r2SCAN meta-GGA run on RaRhF6 in R-3m, (11-20) surface, 11.4 Å film finished: avg. NN distance rNN = 2.027 angstrom, film thickness (nucleus to nucleus) = 10.24 angstrom, shortest nearest-neighbor distance = 1.877 angstrom
GGA-PBEsol run on PtSeTe in No. 11, (010) facet, thickness t = 7.8 Å finished: avg. NN distance rNN = 2.490 angstrom, film thickness (nucleus to nucleus) = 6.048 angstrom, shortest nearest-neighbor distance = 2.381 angstrom
GGA-PBEsol run on TiLaGe in No. 129, (100) facet, thickness t = 4.1 Å finished: avg. NN distance rNN = 2.734 angstrom, film thickness (nucleus to nucleus) = 2.457 angstrom, shortest nearest-neighbor distance = 2.627 angstrom
GGA-PBEsol run on ThCr2Si2-type Co₂NdP₂, (101) facet, thickness t = 3.5 Å finished: avg. NN distance rNN = 2.260 angstrom, film thickness (nucleus to nucleus) = 2.572 angstrom, shortest nearest-neighbor distance = 2.131 angstrom
GGA-PBEsol run on chromium diarsenide in No. 12, (100) facet, thickness t = 7.6 Å finished: avg. NN distance rNN = 2.443 angstrom, film thickness (nucleus to nucleus) = 6.115 angstrom, shortest nearest-neighbor distance = 2.398 angstrom
r2SCAN meta-GGA run on Ti₂Zr₂N₃ in No. 12, (001) facet, thickness t = 15.3 Å finished: avg. NN distance rNN = 2.097 angstrom, film thickness (nucleus to nucleus) = 13.57 angstrom, shortest nearest-neighbor distance = 1.950 angstrom
r2SCAN meta-GGA run on BiInPd₂Ti₂ in No. 122, (110) facet, thickness t = 4.4 Å finished: avg. NN distance rNN = 2.563 angstrom, film thickness (nucleus to nucleus) = 2.844 angstrom, shortest nearest-neighbor distance = 2.430 angstrom
GGA-PBEsol run on FeF2 in C2/m, (110) surface, 12.0 Å film (remark: not the ground state) finished: avg. NN distance rNN = 1.983 angstrom, film thickness (nucleus to nucleus) = 11.19 angstrom, shortest nearest-neighbor distance = 1.884 angstrom